Simulation summary

gas-phase reaction TaCl4(SH) → TaCl4 + SH by ωB97M(2)//PBE0-D3(BJ) (remark: not checked against measurements) => ΔH_diss(298 K) of the bond 281.7 kJ mol⁻¹
gas-phase reaction SiMe3(hmds) → SiMe3 + hmds, hmds: bis(trimethylsilyl)amido by r2SCAN-D4//PBE0-D3(BJ) (remark: not checked against measurements) => ΔH_diss(298 K) of the bond 417.7 kJ mol⁻¹
gas-phase reaction Ta(SiH3)F4 → TaF4 + SiH3 by ωB97M-V//PBE0-D3(BJ) (remark: not checked against measurements) => ΔH_diss(298 K) of the bond 223.5 kJ mol⁻¹, Gibbs free energy of reaction at 298 K and 1 bar 175 kJ mol⁻¹, Gibbs free energy of reaction at 500 K and 1 bar 142 kJ mol⁻¹, Gibbs free energy of reaction at 700 K and 1 bar 109 kJ mol⁻¹
the gas-phase reaction AlMe2(SMe) → AlMe2 + SMe by PBE0-D3(BJ) (remark: not checked against measurements) => ΔH_diss(298 K) of the bond 369.6 kJ mol⁻¹, ΔS of reaction at T = 298 K and p = 1 bar 144 J/(mol K)
gas-phase reaction NbEtF4 → NbF4 + Et by CCSD(T)//PBE0-D3(BJ) (remark: not checked against measurements) => ΔH_diss(298 K) of the bond 223.5 kJ mol⁻¹
gas-phase reaction ZrCl3(OSiH3) → ZrCl3 + OSiH3 by CCSD(T)//PBE0-D3(BJ) (remark: not checked against measurements) => ΔH_diss(298 K) of the bond 558.6 kJ mol⁻¹
gas-phase reaction SnH3F → SnH2F + H by ωB97M(2)//PBE0-D3(BJ) => ΔH_diss(298 K) of the bond 316.4 kJ mol⁻¹
gas-phase reaction Pt(hfac)2 → Pt(hfac) + hfac, hfac: hexafluoroacetylacetonato by ωB97M(2)//PBE0-D3(BJ) (remark: not checked against measurements) => ΔH_diss(298 K) of the bond 491.7 kJ mol⁻¹
gas-phase reaction Ti(OMe)4 → Ti(OMe)3 + OMe by CCSD(T)//PBE0-D3(BJ) (remark: not checked against measurements) => ΔH_diss(298 K) of the bond 396.4 kJ mol⁻¹
the gas-phase reaction GaEt3(NCMe) → GaEt3 + MeCN, NCMe: acetonitrile by ωB97M-V//PBE0-D3(BJ) (remark: this method missed its lab check) => ΔH_diss(298 K) of the bond 44.5 kJ mol⁻¹, Gibbs free energy of reaction at 298 K and 1 bar 5 kJ mol⁻¹, Gibbs free energy of reaction at 500 K and 1 bar -25 kJ mol⁻¹, Gibbs free energy of reaction at 700 K and 1 bar -54 kJ mol⁻¹
gas-phase reaction InH3(PH3) → InH3 + PH3 by r2SCAN-D4//PBE0-D3(BJ) (remark: this method missed its lab check) => ΔH_diss(298 K) of the bond 45.0 kJ mol⁻¹
gas-phase reaction Bi(NMe2)3 → Bi(NMe2)2 + NMe2 by ωB97M(2)//PBE0-D3(BJ) (remark: not checked against measurements) => ΔH_diss(298 K) of the bond 197.2 kJ mol⁻¹
the gas-phase reaction MnCp(CO)2(CNMe) → MnCp(CO)2 + CNMe, CNMe: methyl isocyanide by ωB97M(2)//PBE0-D3(BJ) (remark: this method missed its lab check; far from the other functionals; a ground state's spin is unsure) => ΔH_diss(298 K) of the bond 307.4 kJ mol⁻¹
gas-phase reaction Ga(NH2)2(NMe2) → Ga(NH2)2 + NMe2 by r2SCAN-D4//PBE0-D3(BJ) (remark: not checked against measurements) => ΔH_diss(298 K) of the bond 285.8 kJ mol⁻¹
gas-phase reaction BiI2 → BiI + I by ωB97M-V//PBE0-D3(BJ) (remark: not checked against measurements; spin-orbit coupling is treated only roughly) => ΔH_diss(298 K) of the bond 144.0 kJ mol⁻¹, Gibbs free energy of reaction at 298 K and 1 bar 114 kJ mol⁻¹, Gibbs free energy of reaction at 500 K and 1 bar 92 kJ mol⁻¹, Gibbs free energy of reaction at 700 K and 1 bar 70 kJ mol⁻¹
the gas-phase reaction SiMe2 → SiMe + Me by ωB97M-V//PBE0-D3(BJ) => ΔH_diss(298 K) of the bond 317.3 kJ mol⁻¹, Gibbs free energy of reaction at 298 K and 1 bar 275 kJ mol⁻¹, Gibbs free energy of reaction at 500 K and 1 bar 246 kJ mol⁻¹, Gibbs free energy of reaction at 700 K and 1 bar 217 kJ mol⁻¹
gas-phase reaction MoCl5(OMe) → MoCl5 + OMe by ωB97M(2)//PBE0-D3(BJ) (remark: not checked against measurements) => ΔH_diss(298 K) of the bond 205.0 kJ mol⁻¹
the gas-phase reaction TaCl5(py) → TaCl5 + pyridine, py: pyridine by CCSD(T)//PBE0-D3(BJ) (remark: not checked against measurements) => ΔH_diss(298 K) of the bond 125.4 kJ mol⁻¹
gas-phase reaction SMe → S + Me by ωB97M(2)//PBE0-D3(BJ) (remark: not checked against measurements) => ΔH_diss(298 K) of the bond 306.0 kJ mol⁻¹
the gas-phase reaction Ba(tfac)2 → Ba(tfac) + tfac, tfac: trifluoroacetylacetonato by ωB97M-V//PBE0-D3(BJ) (remark: not checked against measurements) => ΔH_diss(298 K) of the bond 496.0 kJ mol⁻¹, Gibbs free energy of reaction at 298 K and 1 bar 442 kJ mol⁻¹, Gibbs free energy of reaction at 500 K and 1 bar 400 kJ mol⁻¹, Gibbs free energy of reaction at 700 K and 1 bar 358 kJ mol⁻¹
gas-phase reaction In(Me-amd) → In + Me-amd, Me-amd: N,N'-dimethylacetamidinato by ωB97M-V//PBE0-D3(BJ) (remark: not checked against measurements; spin-orbit coupling is treated only roughly) => ΔH_diss(298 K) of the bond 310.9 kJ mol⁻¹, Gibbs free energy of reaction at 298 K and 1 bar 275 kJ mol⁻¹, Gibbs free energy of reaction at 500 K and 1 bar 249 kJ mol⁻¹, Gibbs free energy of reaction at 700 K and 1 bar 223 kJ mol⁻¹
gas-phase reaction SnCl4(NCMe) → SnCl4 + MeCN, NCMe: acetonitrile by ωB97M(2)//PBE0-D3(BJ) (remark: not checked against measurements) => ΔH_diss(298 K) of the bond 24.9 kJ mol⁻¹
gas-phase reaction Cr(CO)5(PF3) → Cr(CO)5 + PF3 by ωB97M(2)//PBE0-D3(BJ) (remark: this method missed its lab check) => ΔH_diss(298 K) of the bond 188.4 kJ mol⁻¹
gas-phase reaction AlMeCl2(py) → AlMeCl2 + pyridine, py: pyridine by CCSD(T)//PBE0-D3(BJ) => ΔH_diss(298 K) of the bond 147.2 kJ mol⁻¹